Simulation summary

formula  case  functional  remark  passivation reaction energy (negative if exothermic) exchanging atoms with hcp Mg and α-Ga (Fermi level at mid-gap of Al0.25Ga0.75N) [eV]
Mg atom on the Ga site of a Ga dangling bond backed by three N, near the interface of SiO₂ on the polar faces of Al₀.₂₅Ga₀.₇₅N  in Al₀.₂₅Ga₀.₇₅N, 0.6 Å from the metal-polar Al₀.₂₅Ga₀.₇₅N(0001)/SiO₂ interface (no. 1)  DFT-r2SCAN  one site in one model; not checked against measurements  -1.09